Calculated properties

We ran DD-r²SCAN on a H–Y defect pair (Hᵢ–Y(Hf)) in monoclinic hafnium oxide (spin-polarized, total moment 1 μB at charge state -1 and 0 μB at charge state -2, not the lowest-energy structure but a metastable one at charge state -2) (remark: one charge is never the lowest (negative U); a lower electronic state was found; the pair isn't bound at some charges; the host also self-traps holes; such values missed their lab check) and found that its emission width at 0 K (hole capture at charge -2) is 0.49 eV. We ran DD-r²SCAN on Co substituting for Al in corundum (alumina) (total magnetic moment 1 μB for q = +1 and 0 μB for q = 0) (remark: a lower electronic state was found; such values missed their lab check) and found that its emission width at 0 K (electron capture at charge +1) is 0.71 eV and its emission width at 0 K (hole capture at charge 0) is 0.68 eV.